{"formula": "unsupported 6-cation-layer HfO2 (001) slab cleaved from the antipolar Pbca phase", "case": "reference cell for hkl: 10.0 × 5.2 × 5.0 Å, adsorbate loading per face: 2 H2O per 52 Å²", "xc": "r2SCAN on r2SCAN+rVV10 geometries", "remark": "not checked against measurements; sensitive to the arrangement of H", "absolute value of the vacuum-level discontinuity across the film [eV]": 0.39}
{"formula": "unsupported 6-cation-layer (010) slab cleaved from ferroelectric o-Hf0.5Zr0.5O2 (Pca21)", "case": "polar along c, Hf and Zr ordered in alternate layers, after adsorption of 2 H2O on each face of the 27 Å² cell", "xc": "HSE06 on r2SCAN+rVV10 geometries", "remark": "not checked against measurements; sensitive to the arrangement of H", "absolute value of the vacuum-level discontinuity across the film [eV]": 0.00, "ΔIP vs. bare film (bulk VBM reference, mean of both surfaces) [eV]": -0.67}
{"formula": "free-standing (-101) slab of monoclinic (P21/c) ZrO2 with 8 cation layers", "case": "each surface carrying 1 added NH3 per 35 Å²", "xc": "PBEsol on r2SCAN+rVV10 geometries", "remark": "not checked against measurements; sensitive to the arrangement of H", "absolute value of the vacuum-level discontinuity across the film [eV]": 0.01}
{"formula": "isolated TiO2(101) slab of 4 cation layers cleaved from bulk anatase (I41/amd)", "case": "double-sided adsorption, 2 NH3 per side per (2×1) cell of 39 Å²", "xc": "r2SCAN on r2SCAN+rVV10 geometries", "remark": "not checked against measurements; sensitive to the arrangement of H", "absolute value of the vacuum-level discontinuity across the film [eV]": 0.01}
{"formula": "freestanding corundum-type Al2O3 (α phase, R-3c) nanosheet with (11-20) faces and a thickness of 6 cation layers", "case": "reference cell for hkl: 4.8 × 4.8 × 13.0 Å, adsorbate loading per face: 1 H2O per 36 Å²", "xc": "LDA on r2SCAN+rVV10 geometries", "remark": "not checked against measurements; sensitive to the arrangement of H", "absolute value of the vacuum-level discontinuity across the film [eV]": 0.00}